Simulation summary

Formula	Space group	Functional	Result
Y₂CrMnSi₂C	Cm, #8	r2SCAN	elastic constant C11 206 GPa; elastic constant C12 51.6 GPa; elastic constant C13 40.1 GPa; elastic constant C22 191 GPa; elastic constant C23 84.3 GPa; elastic constant C33 194 GPa
Cu2Si2AsP3	C2	r2SCAN	elastic constant C46 -18.0 GPa
Sc₂Pt₄GaSi	Amm2, #38	r2SCAN	elastic constant C11 364 GPa; elastic constant C12 137 GPa; elastic constant C13 106 GPa; elastic constant C22 211 GPa; elastic constant C23 160 GPa; elastic constant C33 228 GPa
AuNb₂Te₄	P3m1, #156	r²SCAN+rVV10	elastic constant C11 90.3 GPa; elastic constant C12 20.5 GPa; elastic constant C13 33.4 GPa; elastic constant C33 78.4 GPa; elastic constant C44 16.2 GPa; elastic constant C14 -1.1 GPa